LuSc3S4F4 (space group I4mm) (+1.5% biaxial strain in the (110) plane) was studied in r2SCAN+SOC, where its E(ε) − E(0) equals 3.677 meV/atom and its average in-plane stress (tensile positive) equals 2.665 GPa.
PbZn5S4Te2 (space group Cm) (on the lattice of HgZn5S4Te2) was studied in PBEsol+D3, where its calculated minimum direct band gap equals 1.444 eV.